Simulation summary

HSE06 gives the (Si_Al–Si_Al) defect complex in theta-alumina in C2/m, no. 12 (charge +1, spin 1/2, on the Al site with 4 O at a mean 1.77 Å and the Al site with 4 O at a mean 1.77 Å, about Cs symmetry, nucleus: O with 1 Si at 1.67 Å and 2 Al at 1.92 Å, 1.67 Å from the atom with the most spin, mean of 2 alike) (remark: this charge is never the stable one; the sign means little, as η is near 1) an eQV_zz/h at the ¹⁷O nucleus of -3.91 MHz and an asymmetry parameter of the electric-field-gradient (EFG) tensor of 0.99.